{"formula": "bare Cu(111)", "case": "surface Cu atom (bonded to 9 Cu, and to Cl of the adsorbate; 0.1 Å above the adsorbate-free surface's top heavy atom; one of 2 alike) beside intact adsorbed MoO2Cl2, coverage 1.14 per nm²", "xc": "PBEsol ΔSCF on r²SCAN+rVV10 geometries", "remark": "its lab check passed, but had no case like this; partly dissociated, with a bond stretched by over 18%; at best metastable, as a reacted form is lower", "Cu 2p3/2 XPS peak position on a Fermi-referenced binding-energy scale calibrated with one measured line [eV]": 932.55, "ΔBE(Cu 2p3/2) vs. the substrate peak [eV]": -0.26}